Calculated properties

Compound, Theory, Remark, Place-exchange energy with a surface atom [eV]
single W adatom on the Cu(100) surface whose outermost layer is one-quarter Pd, r2SCAN+rVV10, functionals disagree on its spin; the added element's arrangement is assumed, -1.427
Zr adatom on Ir(100), r2SCAN+rVV10, -, 0.349
a single Mo adatom on Al(111) with Ta in a quarter of its top layer, r2SCAN+rVV10, the added element's arrangement is assumed, -2.147